## (010) Cu2ZnIn2S5 surface (Cm)
r2SCAN+rVV10 results
surface energy γ: 0.70 J/m^2

## PbNbO3 (Imma), (031) surface
r2SCAN meta-GGA results
surface energy γ: 0.62 J/m^2

## rhombohedral bismuth telluride (R-3m)
phonons at Γ and the response to a field (r2SCAN+D4) results
AMSET input static dielectric constant ε_0: 73.4
effective polar optical phonon energy: 16 meV

## NbGeAs (P4/nmm)
r2SCAN, with independent particles results
thin-film extinction coefficient (k) at λ = 365 nm: 2.85
optical constant n of the film at a wavelength of 365 nm: 4.24